Computed values

an isolated Ti atom adsorbed at the B-type ledge of Rh(111) (triangular microfacet geometry) was studied in r2SCAN+rVV10 (remark: this method missed its lab check on barriers; the slab's magnetism may be an artefact), where its terrace migration energy for hopping, upper terrace equals 0.310 eV, its hopping activation energy along the base of the step equals 0.154 eV, its step-edge crossing barrier for a downward hop, referenced to the adatom at the upper edge equals 0.829 eV, its saddle-point energy for hopping down the step relative to the terrace-diffusion saddle point equals 0.683 eV, its activation energy for step descent via the exchange mechanism, starting at the upper edge equals 0.220 eV and its Ehrlich–Schwoebel barrier for exchange (step-descent saddle energy minus terrace saddle energy) equals 0.075 eV.

Within DFT-r2SCAN, interstitial H atom in the vicinity of the a-HfO₂/a-SiO₂ interface (on the a-HfO₂ side, 0.8 Å from interface 1, bonds: 1 O at charge +1, 2 Hf at charge -1) (remark: one site in one model; the H stays a proton, with its electrons on the stack's own atoms; the same calculation in HSE06 missed its lab check) is found to have a spacing of the (q/q−1) and (q+1/q) charge transition levels, U_eff = ε(q/q−1) − ε(q+1/q), at q = 0 of -2.52 eV.

Within DFT-HSE06, the (F_O + P_Si) complex in ZrSiO₄ (I4₁/amd, #141) (charge -1, spin 1/2, about C1 symmetry, nucleus: O with 1 Si at 1.62 Å and 2 Zr at 2.21 to 2.24 Å, 5.65 Å from the atom with the most spin) (remark: this charge is never the stable one) is found to have an isotropic hyperfine interaction with the oxygen-17 nucleus of -7.51 MHz, an anisotropic ¹⁷O hyperfine coupling constant b (A∥ = a + 2b) of -0.54 MHz, a local spin population from Voronoi analysis of 0.009 electrons, a site-projected net spin of s character (PAW sphere) of 0.001 electrons and a PAW-sphere p spin population of the atom of 0.001 electrons.

an O monovacancy near the interface of SnO(001) capped with amorphous Al₂O₃ (2.7 Å into the SnO from interface 1, total charge 0, reaction: the O vacancy + H2 → 2 H on its cations) was studied in RPBE (remark: one path at one site in one model; not checked against measurements), where its EIS − E(site⁰) − E(H₂, gas) equals 0.31 eV, its ETS relative to neutral site + H₂(g) equals 1.34 eV and its ΔEFS vs. neutral site + H₂(g) equals 0.52 eV.

the gas-phase reaction Sc(N(CH₃)₂)3 + OH → Sc(CH₃NCH₂)(N(CH₃)₂)2 + H₂O was studied in PW6B95-D3(BJ)//ωB97X-D3(BJ) (remark: the same calculation in ωB97M-V missed its lab check on activation energies; the saddle lies below the separated products), where its ΔH‡(298 K) relative to separated reactants on the doublet surface equals -217.1 kJ mol⁻¹.

A Ga atom (bonded to 5 O; 3.55 Å from the defect) at an O vacancy holding one H (charge +1; as H on metal; the missing O was bonded to 2 Ga and 2 Zn; nearest metals Zn at 1.9 Å, Ga at 1.9 Å, Zn at 2.4 Å, Ga at 2.4 Å and Zn at 3.4 Å) in amorphous GaZnO_x (Ga/Zn = 2/1) was studied in LAK on r2SCAN geometries (remark: such values missed their lab check; a learned potential made the glass; the sign means little, as η is near 1), where its ⁷¹Ga quadrupole coupling C_Q (eQV_zz/h) equals -9.4 MHz.

The etch step (*CH2)SiF(CH3)2 + HF(g) → *CH3 + SiF2(CH3)2(g) (HF breaking the last Si-C back bond) on α-cristobalite SiO₂(101) slab terminated by 4.9 single Si–OH groups per nm² of surface (cell area 1.63 nm²) was studied in r2SCAN+rVV10, where its vibrational zero-point correction to ΔE‡ with respect to the pre-reaction adsorption complex equals -0.10 eV, its change in zero-point energy from the separated reactants to the transition state equals -0.01 eV, its ΔE_ZPE of adsorption into the pre-reaction state equals 0.08 eV and its ZPVE term in ΔEr (sep. reactants → sep. products) equals 0.07 eV.

An O atom (in C8H21HfO4; bonded to C and Hf; O-C 1.41 Å, O-Hf 1.94 Å; one of 2 alike) of reacted Hf(OEt)4 (turned into C8H21HfO4 (with H from the slab, on Ru)) on 1 ML H(fcc)/Ru(0001) (areal coverage of 0.63 per square nanometer) was studied in r2SCAN+rVV10 (remark: other products may be lower), where its height above the topmost non-hydrogen atom of the adsorbate-free surface equals 3.8 Å.

P42/nmc tetragonal ZrO₂, Nd on 6.25% of cation sites, compensating O vacancies on 1.56% of O sites (on a (001) polar-phase template at -2% epitaxial strain, in its own energetically favored orientation, one Zr₃₀Nd₂O₆₃ quasirandom configuration) was studied in DFT-r2SCAN (remark: the same calculation in r2SCAN+rVV10 missed its lab check), where its direction-averaged clamped-strain static permittivity equals 44.1, its out-of-plane static k value at fixed strain (4-fold axis perpendicular to the film plane) equals 21.5, its lowest principal static κ at fixed strain equals 21.5, its second-largest principal static permittivity at constant strain equals 51.0 and its highest principal static k value at fixed strain equals 59.8.

The ligand transfer O* + COF2 → O-COF* + F*, which hands F to a top Al atom (originally bonded to 3 O) on a-Al₂O₃ surface, no adsorbates (1.11 nm² supercell) was studied in rev-vdW-DF2//r2SCAN+rVV10 (remark: not checked against measurements; one patch of a glass that a learned potential made), where its adsorption energy before reaction (negative if bound) equals -1.20 eV and its reaction energy referenced to the separated reactants equals -2.06 eV.

The Cd_Ti defect in antiferrodistortive SrTiO₃ (total magnetic moment 1 μB for q = -1 and 0 μB for q = -2) was studied in DD-r2SCAN + one-dimensional multiphonon theory with HSE06 coupling (remark: one charge is never the lowest (negative U); depends on the cell's size; may include a distortion of the host itself; such values missed their lab check badly, and real capture can be far faster), where its direct multiphonon electron capture cross-section at 300 K, charge state -1 equals 2.5e-21 cm².

The (Cu_Zn + Li_Zn) complex in ZnO (charge -1, spin 1/2, about Cs symmetry, nucleus: Zn with 4 O at 1.97 to 1.98 Å, 3.25 Å from the atom with the most spin, mean of 2 alike) was studied in DD-PBE0 on HSE06 geometries (remark: the isotropic part lacks core polarization), where its a_iso(⁶⁷Zn) equals 0.98 MHz and its ⁶⁷Zn dipolar hyperfine coupling T (A∥ = a_iso + 2T) equals 0.33 MHz.

Within DFT-r2SCAN, a Zn atom (bonded to 4 O; 3.18 Å from the defect) at an O vacancy holding one H (charge -1; as H on metal; the missing O was bonded to 3 In and 1 Ga; nearest metals In at 2.0 Å, Ga at 2.1 Å, In at 2.2 Å, In at 2.2 Å and Zn at 3.3 Å) in amorphous In-Ga-Zn-O (In:Ga:Zn = 3:1:2) (remark: not checked against measurements; a learned potential made the glass; it may ionize in a larger cell; metals trap two of the electrons, and in HSE06 such forms are almost never as stable as charge +1; without the cell's charged background, about 0.2 eV higher per unit of positive charge; with the core hole its sign may differ) is found to have an initial-state ΔBE(Zn 1s) vs. the Zn mean in the defect-free film of 0.29 eV and an initial-state zinc 1s core-electron binding energy minus that of the same atom without the defect of -0.13 eV.

rock salt Al0.67Sc0.33N with Mg on 4.17% of the cation sites and Si on 4.17% of the cation sites (stress-free, one quasi-random Al28Sc16Si2Mg2N48 cell) was studied in r2SCAN+rVV10, where its ECN of Si equals 5.7, its average bond length lav of Si equals 1.965 Å, its ECN of N equals 5.7 and its average bond length lav of N equals 2.090 Å.

V_Ge near the interface of HfO₂ over SiO₂ on Si₀.₇₅Ge₀.₂₅(001) biaxially strained to Si (4.5 Å into the Si₀.₇₅Ge₀.₂₅ from interface 4, the lower (001) face of Si₀.₇₅Ge₀.₂₅ against SiO₂, site bonded to 1 Ge + 3 Si) was studied in DFT-HSE06 (remark: one site in one model; this method missed its lab check), where its isotropic part of the 29Si hyperfine tensor at the atom with the largest spin, charge state +1 equals -287.3 MHz.

The etch step (*Ge)(*Si)Ge(OH)2 + H2O(g) → (*Ge)Ge(OH)3 + *SiH (H2O breaking the Ge-Si back bond; once the site has reacted with 1 H2O) on hydrogen-passivated Si₀.₅Ge₀.₅(100)-2×1 surface with a single H bonded to every dimer atom (at the Ge initially bonded to O at 1.79 and 1.80 Å, Si at 2.40 Å and Ge at 2.44 Å, breaking its 2.40 Å bond, 1.22 nm² cell) was studied in transition-state theory on HSE06-D3(BJ)//r2SCAN+rVV10 with a ωB97M-V cluster correction (remark: r2SCAN+rVV10 missed its lab check on barriers; one random arrangement of the alloy), where its log10 of the forward rate per vacant site (s⁻¹) from the gas at a reactant partial pressure of 1 Torr and 25 °C equals -21.0, its log10 of the forward rate per vacant site (s⁻¹) from the gas at a reactant partial pressure of 1 Torr and 250 °C equals -11.2, its log10 of the forward rate per vacant site (s⁻¹) from the gas at a reactant partial pressure of 1 Torr and 600 °C equals -5.8, its log10 k (k in s⁻¹, reaction from the adsorbed state, 25 °C) equals -17.1, its log10 k (k in s⁻¹, reaction from the adsorbed state, 250 °C) equals -4.6 and its log10 k (k in s⁻¹, reaction from the adsorbed state, 600 °C) equals 2.1.